First-principles data

r2SCAN gives BaGdPt2 in Pmn2_1, orthorhombic a crystal density of 10.94 g/cm3, a formation energy ΔEcp relative to the most competing phases of 44 meV/atom, a cohesion energy of 5.40 eV/atom and a DOS(EF) of 0.52 per eV per atom.

r2SCAN gives LuInO3 in R-3, rhombohedral a crystal density of 8.45 g/cm3, a formation energy ΔEcp relative to the most competing phases of 46 meV/atom and a cohesion energy of 5.82 eV/atom. In the lab, LuInO3 (P63cm) shows a density of 8.3 g/cm³.

r2SCAN+rVV10 gives defect chalcopyrite MgGa2Se4 a crystal density of 4.54 g/cm3, a formation energy ΔEcp relative to the most competing phases of -8 meV/atom and a cohesion energy of 3.59 eV/atom.

optB86b-vdW predicts that Y2CI2 in R-3m, rhombohedral has a crystal density of 5.53 g/cm3 and a formation energy ΔEcp relative to the most competing phases of -2 meV/atom.

r2SCAN gives Co2Rh4AsP2 in I4mm, tetragonal a crystal density of 9.10 g/cm3, a formation energy ΔEcp relative to the most competing phases of 76 meV/atom, a cohesion energy of 5.09 eV/atom and a DOS(EF) of 0.37 per eV per atom.

r2SCAN gives Ca2AgGa in Amm2 a crystal density of 4.06 g/cm3, a formation energy ΔEcp relative to the most competing phases of 45 meV/atom, a cohesion energy of 2.84 eV/atom and a DOS(EF) of 0.83 per eV per atom.

PBEsol gives Pt3Zn in P2/m a crystal density of 18.55 g/cm3 and a DOS(EF) of 0.82 per eV per atom.

r2SCAN predicts that LaPd3B in Pm-3m, cubic has a crystal density of 9.20 g/cm3, a formation energy ΔEcp relative to the most competing phases of 174 meV/atom, a cohesion energy of 5.04 eV/atom and a DOS(EF) of 0.79 per eV per atom.

r2SCAN predicts that Ra2BaTiO5 in C2/m has a crystal density of 7.50 g/cm3, a formation energy ΔEcp relative to the most competing phases of 45 meV/atom and a cohesion energy of 5.70 eV/atom.

r2SCAN+rVV10 gives β-PbO2 in P42/mnm a crystal density of 9.49 g/cm3, a formation energy ΔEcp relative to the most competing phases of -54 meV/atom, a cohesion energy of 3.96 eV/atom and a DOS(EF) of 0.04 per eV per atom. In the lab, it shows a density of 9.375 g/cm³ (plattnerite, given as specific gravity) and a cohesive energy of 232.3 kcal/mol, or 3.358 eV per atom (rutile).

r2SCAN gives YGaGeO5 in Pbam, orthorhombic a crystal density of 5.86 g/cm3, a formation energy ΔEcp relative to the most competing phases of 10 meV/atom and a cohesion energy of 5.73 eV/atom.

r2SCAN gives Sr2CaTeO6 in P21/c a crystal density of 5.23 g/cm3, a formation energy ΔEcp relative to the most competing phases of -39 meV/atom and a cohesion energy of 5.12 eV/atom.

r2SCAN gives La3Hf5Be12 in R-3m, rhombohedral a crystal density of 7.14 g/cm3, a formation energy ΔEcp relative to the most competing phases of 58 meV/atom, a cohesion energy of 4.58 eV/atom and a DOS(EF) of 0.60 per eV per atom.

r2SCAN+rVV10 predicts that CsZnP in P63/mmc has a crystal density of 4.58 g/cm3, a formation energy ΔEcp relative to the most competing phases of -78 meV/atom and a cohesion energy of 2.55 eV/atom.

r2SCAN+rVV10 gives PbFCl-type BaHBr a crystal density of 4.85 g/cm3, a formation energy ΔEcp relative to the most competing phases of -50 meV/atom and a cohesion energy of 3.71 eV/atom. When BaHBr (P4/nmm) is measured, the density is 4.69 g/cm³ (PbFCl type).

r2SCAN predicts that Ba2CuNiN2 in Pmmm has a crystal density of 6.19 g/cm3, a cohesion energy of 4.15 eV/atom and a DOS(EF) of 0.29 per eV per atom.